Computed values

crystal  symmetry  system  functional  remark  γ_surf [J/m²]
Sc3Zr  P-6m2  (11-20) surface, 4.9 Å film  DFT-PBEsol  -  1.42
rhombohedral Pd3Zn2Al2(0001) surface  #166  13.6 Å slab  DFT-r2SCAN  -  1.24
orthorhombic CoAsO4(110) surface  #74  10.0 Å slab  DFT (LDA)  doubtful: it includes the strain energy of another functional's geometry  1.27
monoclinic Y5HfP6(010) surface  #12  17.6 Å slab  DFT-HSE06  doubtful: it includes the strain energy of another functional's geometry  1.51
tetragonal Mg6AuZn(100) surface  #139  4.6 Å slab  DFT-r2SCAN  -  0.82
trigonal HfTiAsP(11-20) surface  #164  9.0 Å slab  DFT-r2SCAN  -  1.74
monoclinic Fe4Pt3Pd2(001) surface  #12  23.0 Å slab  vdW-DF-C09  doubtful: it includes the strain energy of another functional's geometry  2.77
tetragonal Zr2MoGe2(100) surface  #127  13.6 Å slab  DFT-r2SCAN  -  2.35
SrPbSe2  R-3m  (11-20) surface, 8.7 Å film  DFT-HSE06  -  0.47
trigonal CaAg2S2(11-20) surface  #164  10.3 Å slab  LDA+SOC  -  0.80
trigonal Mg2PbF6(10-11) surface  #162  10.3 Å slab  MS1  doubtful: it includes the strain energy of another functional's geometry  0.46
monoclinic Ru2Co2NiSi10(100) surface  #12  9.1 Å slab  DFT-r2SCAN  -  1.99